According to r2SCAN, a Ga atom (bonded to 5 O; 3.85 Å from the defect) at an O vacancy holding one H (charge +1; as H on metal; the missing O was bonded to 1 In, 1 Ga and 2 Zn; nearest metals Zn at 1.9 Å, Zn at 1.9 Å, In at 2.2 Å, Ga at 2.5 Å and Ga at 3.6 Å) in amorphous In-Ga-Zn oxide (In:Ga:Zn = 1:4:1) (remark: such values missed their lab check; a learned potential made the glass; the sign means little, as η is near 1) has a quadrupole coupling C_Q of ⁷¹Ga of -8.6 MHz and a field-gradient asymmetry η of 0.94.